Simulation summary

Within hybrid DFT (HSE06), RbCuSe (P4/nmm, No. 129) is found to have a calculated minimum vertical gap between the valence and conduction bands of 1.33 eV.
Within r2SCAN+rVV10, K5AuSb2 (Pmmn, No. 59) is found to have a density ρ of 3.62 g/cm³, a cohesive energy E_c of 2.18 eV per atom and a DOS at the Fermi level of 0.028 per eV per atom.
Within DFT (r2SCAN), CuTcO4 (R3, No. 146) is found to have a density ρ of 3.01 g/cm³, a ΔE vs. competing phases of 89 meV per atom and a cohesive energy E_c of 4.78 eV per atom.
Within DFT (r2SCAN), Cs2AcSe2 (R-3m, No. 166) is found to have a ΔE_f of -1.66 eV per atom.
Within r2SCANh, La2NCl2F (Ibam, No. 72) is found to have a ΔE_f of -3.00 eV per atom.
Within DFT (r2SCAN), CuGeTeO6 (C2, No. 5) is found to have a bulk modulus B_0 of 140 GPa.
KNaSe2 (P63/mmc, No. 194) was studied in hybrid DFT (HSE06), where its calculated minimum vertical gap between the valence and conduction bands equals 1.55 eV.
La2YCrO6 (P21/c, No. 14) was studied in r2SCAN+U, where its density ρ equals 6.32 g/cm³ and its ΔE vs. competing phases equals 48 meV per atom.